Computed values

Compound  Symmetry  Case  Functional  Remark  Result  experimental value
Ta2HfSi2  P4/mbm, tetragonal  neutral silicon vacancy defect (v_Si), periodic cell with 40 atoms  DFT-PBEsol  -  electronic density of states near the Fermi level (within about 0.4 eV) 0.338 states/eV per atom  -
Ga2MnSbO8  Cmmm, orthorhombic  silicon on the gallium site (Si_Ga), 1-in-4 replacement  HISS  -  electronic density of states near the Fermi level (within about 0.4 eV) 0.047 states/eV per atom; spin polarization ratio near the Fermi energy 99.96 %; total spin moment per cell 5 μ_B; largest local magnetic moment (spin contribution) 2.748 μ_B  -
magnesium titanium trioxide  P-1, triclinic  -  DFT-HSE06  -  theoretical largest eigenvalue gap in the neighborhood of the Fermi level 5.265 eV; theoretical energy gap between occupied and unoccupied states 5.265 eV  MgTiO3 (geikielite, R-3): band gap = 3.7 eV
Ga4Zr5  P63/mcm, hexagonal  lead on the gallium site (Pb_Ga) (8-fold site), 1-in-16 replacement  DFT-r2SCAN  -  electronic density of states near the Fermi level (within about 0.4 eV) 0.870 states/eV per atom  -
WV9  P21/m, monoclinic  -  DFT-HSE06  doubtful: it includes the strain energy of another functional's geometry  formation energy -0.02 eV/atom  -
IrLiRb2H6  P-3m1, trigonal  (11-20) surface, 8.9 Å thin film  DFT-PBEsol  -  γ_surf 0.34 J/m^2  -
In2Zn  Fm-3m, cubic  thallium on the indium site (Tl_In), 1-in-16 replacement  DFT-r2SCAN  -  lattice constant a 6.558 angstrom; doped-site bond distance d_avg, averaged over the 4 nearest neighbours 2.877 angstrom; volume change per atom 0.734 %  -
Tc2PdPtO8  P-1  -  SevenNet-0 (machine-learned potential)  -  compression modulus 200 GPa  -
MnTi2F9  P-3m1, trigonal  chlorine on the fluorine site (Cl_F) (next to 1 Mn and 1 Ti), 1-in-27 replacement  DFT-r2SCAN  -  ΔE_sub 2.56 eV  -
Ba2Cu3BiO6  P4/mmm  (101) surface, 7.3 Å film  r2SCAN+rVV10  -  γ_surf 0.95 J/m^2  -
Pd6BaGe4  P-6m2, hexagonal  indium on the germanium site (In_Ge) (9-fold site), 1-in-12 replacement  OFR2  -  electronic density of states near the Fermi level (within about 0.4 eV) 0.418 states/eV per atom  -
BeCdO2  I-42d  (110) surface, 4.9 Å film  DFT-HSE06  -  theoretical band-gap energy 3.29 eV  -
WNb2ZrN4  P3m1, trigonal  (11-20) surface, 7.4 Å thin film  r2SCAN+SOC  doubtful: it includes the strain energy of another functional's geometry  γ_surf 2.28 J/m^2  -
Ti6NO  R-3  C substituting for O, 1 in 4  HISS  -  electronic density of states near the Fermi level (within about 0.4 eV) 0.372 states/eV per atom  -
Zn5Cu4Ba2  C2/m, monoclinic  (001) surface, 6.2 Å thin film  DFT-HSE06  doubtful  electronic density of states near the Fermi level (within about 0.2 eV) 0.505 states/eV per atom  -
epsilon carbide (Fe3C)  -  neutral boron interstitial (B_i), 24-atom supercell, elemental reference states  DFT-r2SCAN  -  E_form 1.29 eV  -
chalcopyrite copper thiogallate  I-42d, tetragonal  tellurium on the sulfur site (Te_S), 1-in-16 replacement  DFT-r2SCAN  -  lattice constant a 5.367 angstrom; unit-cell parameter c 10.60 angstrom; doped-site bond distance d_avg, averaged over the 4 nearest neighbours 2.537 angstrom; volume change per atom 2.617 %  -
Zn2CdTe3  Imm2, orthorhombic  (010) surface, 19.7 Å thin film  DFT-PBEsol  -  EA 3.88 eV  -
Co2Ag2TeO6  C2/m, monoclinic  -  DFT-r2SCAN  -  magnetic moment 0.55 μB/atom  -
Mo3Ti2Si4  P21/c, monoclinic  (100) surface, 12.3 Å thin film  AM05  -  vacuum work function 4.53 eV  -
TlSbO4  Cmmm  (100) surface, 6.9 Å film  DFT-PBEsol  -  γ_surf 1.44 J/m^2  -
Bi2Sb4STe8  Cm, monoclinic  -  rVV10  -  formation energy -0.18 eV/atom  -
D022 Pd3Ta  -  nickel on the tantalum site (Ni_Ta), 1-in-9 replacement  DFT-r2SCAN  -  lattice constant a 3.897 angstrom; unit-cell parameter c 7.942 angstrom; doped-site bond distance d_avg, averaged over the 12 nearest neighbours 2.774 angstrom; volume change per atom -0.686 %  -
Zn4SSe3  Cm, monoclinic  -  r2SCAN+D4+SOC  doubtful: it includes the strain energy of another functional's geometry  formation energy -0.88 eV/atom  -
CsCl-type ruthenium monoaluminide  -  arsenic on the ruthenium site (As_Ru), 3.7% As doping  DFT-r2SCAN  -  lattice constant a 2.988 angstrom; doped-site bond distance d_avg, averaged over the 8 nearest neighbours 2.723 angstrom; volume change per atom 0.623 %  -
NbTaHfN3  P3m1, trigonal  neutral hafnium vacancy defect (v_Hf) (site 1 of 2), periodic cell with 48 atoms  DFT-r2SCAN  -  average outward displacement of the defect's nearest neighbors 0.044 angstrom; maximum change in position of a host atom 0.071 angstrom  -
IrCoTi  Imma, orthorhombic  -  r2SCAN-L  doubtful: it includes the strain energy of another functional's geometry  formation energy -0.40 eV/atom  -
La5Ga2  C2/c  (001) surface, 8.7 Å film  DFT-HSE06  doubtful: the cells may differ in a second way, such as a distortion that only some of them made, so their differences needn't come from the stated change  vacuum work function 2.75 eV  -
ZnSbI  C2/c, monoclinic  indium on the zinc site (In_Zn), 1-in-10 replacement  DFT (LDA)  -  theoretical energy gap between occupied and unoccupied states 0.000 eV  -
Y3Pt4Ge4  C2/m  neutral Ge vacancy (3-fold site), 33-atom cell, from the pure elements  DFT-r2SCAN  -  E_form 2.18 eV  -
GaNiPdTi  F-43m, cubic  (110) surface, 4.2 Å thin film  SevenNet-0 (machine-learned potential)  -  γ_surf 1.19 J/m^2  -
8H-zinc monosulfide  -  iodine on the sulfur site (I_S) (site 1 of 4), 1-in-32 replacement  SevenNet-l3i5 (machine-learned potential)  -  ΔE_sub 0.97 eV  -